CsLaMo₂O₈ (space group P3̄m1, no. 164) was studied in BEEF-vdW, where its lowest optical phonon at the zone centre (negative if imaginary) equals 32.68 cm⁻¹. Within r2SCAN, Y2ZnSb (space group Amm2) is found to have a volume of 25.4 Å³ per atom. Cu₂P (space group Fm3̄m, no. 225) was studied in RPA@r2SCAN, where its formation energy equals -0.05 eV per atom. AlAs₂B (space group P4̄m2, no. 115) ([001] axis strained uniaxially by +1.6%) was studied in r2SCAN, where its energy relative to the unstrained cell equals 2.385 meV/atom and its uniaxial stress, positive in tension equals 2.666 GPa. SrCa2TeO6 (space group R-3) was studied in PBEsol, where its elastic constant C13 equals 55.03 GPa, its elastic constant C33 equals 168.4 GPa, its elastic constant C44 equals 52.62 GPa, its Poisson's ratio (Hill average) equals 0.276, its longitudinal speed of sound in a polycrystal equals 6.236 km/s and its transverse speed of sound in a polycrystal equals 3.466 km/s. Within r2SCAN, CsI₆LaLi₂ (space group R3, no. 146) is found to have a static dielectric constant of 13.1. Within GW (G₀W₀@HSE06), Al₂SeSn (space group I4̄2d, no. 122) (under biaxial strain of +2% in the (110) plane) is found to have a computed band gap of 1.60 eV. BiGe₂S₅Sb (space group Cm, no. 8) (in the Ge₂BiSbSe₅ lattice) was studied in PBEsol, where its computed smallest direct gap equals 0.489 eV.